compound, case, theory, remark, minimum bond distance r_min(O–Mg) [Å], longest O–Mg bond length [Å], O–Si bond length to the adsorbate [Å]
clean MgO(100), "surface O atom (bonded to 5 Mg, and to Si of the adsorbate; 0.1 Å above the adsorbate-free surface's top heavy atom) beside reacted trisilylamine (rearranged), at a coverage of 0.71/nm²", r2SCAN+rVV10, other products may be lower, 2.13, 2.22, 1.93